DFT results

Calculations on In9Rh4Y11 (space group #65) with DFT (r2SCAN) yield a Bader partial charge averaged over Y sites of 1.53 e, a Bader partial charge averaged over Rh sites of -1.73 e and a Bader partial charge averaged over In sites of -1.10 e.
With DFT (r2SCAN), we obtain for Ba3N4W (space group #62) a Bader partial charge averaged over Ba sites of 1.41 e, a Bader partial charge averaged over W sites of 2.27 e and a Bader partial charge averaged over N sites of -1.63 e.
Calculations on In2Sn (space group #139) with DFT (r2SCAN) yield a Bader partial charge averaged over In sites of 0.05 e and a Bader partial charge averaged over Sn sites of -0.09 e.
With DFT (r2SCAN), we obtain for Zr3Cu2Zn9 (space group Immm) a Bader partial charge averaged over Zr sites of 1.49 e, a Bader partial charge averaged over Cu sites of -0.42 e and a Bader partial charge averaged over Zn sites of -0.40 e.
Calculations on HfIrZn11 (space group #12) with DFT (r2SCAN) yield a Bader partial charge averaged over Hf sites of 1.55 e, a Bader partial charge averaged over Ir sites of -1.36 e and a Bader partial charge averaged over Zn sites of -0.02 e.
Calculations on La6PdRu2 (space group #12) with DFT (r2SCAN) yield a Bader partial charge averaged over La sites of 0.92 e, a Bader partial charge averaged over Ru sites of -1.91 e and a Bader partial charge averaged over Pd sites of -1.72 e.
Calculations on YMgSn2 (space group P4/mmm) with DFT (r2SCAN) yield a Bader partial charge averaged over Y sites of 1.46 e, a Bader partial charge averaged over Mg sites of 1.38 e and a Bader partial charge averaged over Sn sites of -1.42 e.
Calculations on B4NiO10Sc2 (space group #14) with r2SCAN+U yield a Bader partial charge averaged over Ni sites of 1.32 e, a Bader partial charge averaged over Sc sites of 2.16 e, a Bader partial charge averaged over B sites of 2.43 e and a Bader partial charge averaged over O sites of -1.54 e.
Calculations on Nb5Te8 (space group #12) with r2SCAN+rVV10 yield a Bader partial charge averaged over Nb sites of 1.12 e and a Bader partial charge averaged over Te sites of -0.70 e.
Calculations on C2GaSbV4 (space group #187) with DFT (r2SCAN) yield a Bader partial charge averaged over V sites of 1.25 e, a Bader partial charge averaged over Ga sites of -0.66 e, a Bader partial charge averaged over C sites of -1.83 e and a Bader partial charge averaged over Sb sites of -0.66 e.
Calculations on FeLa5Zn2 (space group #55) with DFT (r2SCAN) yield a Bader partial charge averaged over La sites of 0.87 e, a Bader partial charge averaged over Fe sites of -1.61 e and a Bader partial charge averaged over Zn sites of -1.37 e.
Calculations on Dy2Rh3Si5 (space group #15) with DFT (r2SCAN) yield a Bader partial charge averaged over Dy sites of 1.63 e, a Bader partial charge averaged over Rh sites of -1.33 e and a Bader partial charge averaged over Si sites of 0.14 e.
Calculations on Br3CsRb2 (space group #164) with r2SCAN+rVV10 yield a Bader partial charge averaged over Cs sites of 0.83 e, a Bader partial charge averaged over Rb sites of 0.84 e and a Bader partial charge averaged over Br sites of -0.84 e.
Calculations on UNi5 (space group F-43m) with DFT (r2SCAN) yield a Bader partial charge averaged over U sites of 1.37 e and a Bader partial charge averaged over Ni sites of -0.27 e.
With DFT (r2SCAN), we obtain for Cu3Ga4Hf2 (space group #64) a Bader partial charge averaged over Hf sites of 1.43 e, a Bader partial charge averaged over Cu sites of -0.49 e and a Bader partial charge averaged over Ga sites of -0.35 e.
Calculations on RuS3Cl8 (space group P-1) with r2SCAN+rVV10 yield a Bader partial charge averaged over Ru sites of 0.86 e, a Bader partial charge averaged over S sites of 0.44 e and a Bader partial charge averaged over Cl sites of -0.27 e.